DFT results

Ni1 Ru3 (P-6m2) by r²SCAN → density of states within about 0.2 eV of the Fermi level 0.918 states/eV per atom, mean Fermi velocity 4.230 10⁵ m/s, Drude plasma energy (mean over directions) 6.606 eV, Drude plasma energy (in the basal plane) 7.058 eV, Drude plasma energy (along c) 5.592 eV, resistivity times mean free path, ρλ (mean over directions) 6.045 10⁻¹⁶ Ω m²
Cu1 Mo1 V2 (Fm-3m) by r²SCAN → density of states within about 0.2 eV of the Fermi level 1.187 states/eV per atom, Drude plasma energy (mean over directions) 4.004 eV, resistivity times mean free path, ρλ (mean over directions) 7.957 10⁻¹⁶ Ω m²
MgTiPtIr (F-43m) by BLYP → density of states within about 0.2 eV of the Fermi level 0.689 states/eV per atom, mean Fermi velocity 4.158 10⁵ m/s
MgLaNi2P2 (P-3m1), -1% biaxial strain in the (11-20) plane by r²SCAN → density of states within about 0.2 eV of the Fermi level 0.463 states/eV per atom, energy relative to the unstrained cell 2.085 meV/atom, mean in-plane stress, positive in tension -2.168 GPa
Mo2 Nb2 Ti1 (I4/mmm) by LAK → density of states within about 0.2 eV of the Fermi level 1.292 states/eV per atom
Au3 Pt2 (R-3m), +2% isotropic strain within the (0001) plane by PBEsol → density of states within about 0.2 eV of the Fermi level 0.485 states/eV per atom, mean in-plane stress, positive in tension 4.853 GPa
Mg5 Sc3 (I4/mmm) by vdW-DF2 → density of states within about 0.2 eV of the Fermi level 0.951 states/eV per atom
C4 Nb1 Ti2 W1 (R3m) by HSE06 → density of states within about 0.2 eV of the Fermi level 0.265 states/eV per atom
Nb2 Ta1 Ti1 (F-43m), fixed TiTaW2 cell by HSE06 → density of states within about 0.2 eV of the Fermi level 1.313 states/eV per atom, mean Fermi velocity 5.307 10⁵ m/s
Co1 Ir1 Ta1 (P63/mmc) by optB88-vdW → density of states within about 0.2 eV of the Fermi level 0.775 states/eV per atom
SrIr5 (P6/mmm) by PBEsol → density of states within about 0.2 eV of the Fermi level 1.383 states/eV per atom, shear modulus (Hill average) 78.83 GPa, Young's modulus (Hill average) 211.7 GPa, elastic constant C11 286.1 GPa, elastic constant C12 163.8 GPa, elastic constant C13 175.5 GPa
CaZnRuSi2 (I-4m2) by rSCAN → density of states within about 0.2 eV of the Fermi level 0.479 states/eV per atom
C1 N1 V1 Zr3 (Imm2) by PBEsol → density of states within about 0.2 eV of the Fermi level 0.539 states/eV per atom, shear modulus (Hill average) 95.05 GPa, Young's modulus (Hill average) 240.3 GPa, Poisson's ratio (Hill average) 0.264, longitudinal speed of sound in a polycrystal 6.780 km/s, transverse speed of sound in a polycrystal 3.839 km/s
Al1 In2 P2 Se2 (C2/m) by HSE06 → density of states within about 0.2 eV of the Fermi level 0.238 states/eV per atom
Cu3 Sn1 (P63/mmc), +1.5% isotropic strain within the (11-20) plane by HSE06 (remark: doubtful) → density of states within about 0.2 eV of the Fermi level 0.192 states/eV per atom
Os1 P1 Pd1 (F-43m), fixed OsPdAs cell by r²SCAN-L → density of states within about 0.2 eV of the Fermi level 0.479 states/eV per atom, mean Fermi velocity 6.598 10⁵ m/s